{"compound": "rutile TiO2 supercell (16 formula units) with 1 Ta substituting for Ti and 1 N for O", "system": "lowest-energy configuration found, relaxed at zero stress, space group Cm, ideal rutile axes a ≤ b, single domain, clamped, 0 K", "method": "LDA", "remark": "the same calculation in r2SCAN+rVV10 missed its lab check; functionals disagree over twofold along one direction; functionals disagree on how polar it is; the cell is polar, so this may be a frozen ferroelectric's response; undoped rutile TiO2 comes out much too soft", "mean static relative permittivity": 253, "total (electronic + ionic) dielectric constant along a": 220, "static permittivity εb": 220, "static permittivity εc": 319}
{"compound": "underdense amorphous InGaZnO4 of density 5.53 g/cm³", "system": "Ga atom (with a share of the trapped electrons; neighbours O at 1.81, 1.91 and 1.96 Å; nearest metal In at 2.60 Å; 1.54 Å from the defect) at an O vacancy (charge 0; the missing O was bonded to 1 In and 2 Ga; nearest metals Ga at 1.5 Å, In at 1.7 Å, Ga at 2.5 Å, Zn at 3.3 Å and In at 3.4 Å)", "method": "HSE06 on r2SCAN geometries", "remark": "such values missed their lab check; a learned potential made the glass", "⁷¹Ga quadrupolar coupling constant C_Q [MHz]": -26.6, "EFG asymmetry parameter η": 0.44}
{"compound": "the reaction MoOF4* + SiH3* → MoOF3* + SiH3F* on Mo(110)", "method": "rev-vdW-DF2", "d(Mo–F) at the transition state for the bond being cleaved [Å]": 2.36, "F···Si distance in the TS geometry (bond making) [Å]": 2.00, "imaginary frequency of the transition state (magnitude, rigid slab) [cm-1]": 194, "net Bader charge on the adsorbate in the activated complex [e]": -2.36, "zero-point energy correction to the forward activation energy [eV]": -0.01}
{"compound": "cubic elemental silicon", "space_group": "Fd-3m", "system": "substitutional Bi solute on the Si site at a coherent (111) twin boundary, 0 charge state, its own carrier present, heavy-doping regime", "method": "r2SCAN (VASP)", "remark": "not checked against measurements", "segregation energy at the site closest to the fault plane (negative = bound) [eV]": -0.055, "minimum segregation energy among sites near the fault, negative if attractive [eV]": -0.056}
{"compound": "gaseous InMe(NH3)", "system": "name: ammine(methyl)indium", "method": "binary-encounter-Bethe (BEB) theory on Hartree-Fock orbitals with an ωB97M-V threshold", "remark": "not checked against measurements", "Maxwellian EII rate coefficient at kT_e = 2 eV [m³/s]": 1.4e-15, "Maxwellian EII rate coefficient at kT_e = 3 eV [m³/s]": 6.4e-15, "Maxwellian EII rate coefficient at kT_e = 5 eV [m³/s]": 2.6e-14, "Maxwellian EII rate coefficient at kT_e = 10 eV [m³/s]": 9.8e-14}
{"compound": "aqueous equilibrium [Ga(H2O)6]³⁺ + C10H12N2O8⁴⁻ ⇌ [Ga(C10H12N2O8)]⁻ + 6 H2O", "system": "ligand, in any protonation state: ethylenediaminetetraacetate", "method": "r2SCAN-D4/SMD//B3LYP-D4 with no outer waters", "remark": "the same calculation in ωB97M-V/SMD missed its lab check; the method's mean absolute error on like measurements is 8.8 log units", "log stability constant (log₁₀ K) at 25 °C": 69.8}
{"compound": "CH2C(O)CHCO* → CHC(O)CHCO* + H* on Ru(10-11)", "method": "r2SCAN+rVV10//rev-vdW-DF2", "remark": "not checked against measurements", "surface reaction energy ΔE, each adsorbate in its own cell [eV]": 0.10}
{"compound": "rutile NbO2", "space_group": "P42/mnm", "system": "r2SCAN structure", "method": "PBEsol", "remark": "the lattice has imaginary phonons at 295 K in one or more functionals", "average Fermi velocity [×10⁵ m/s]": 4.78}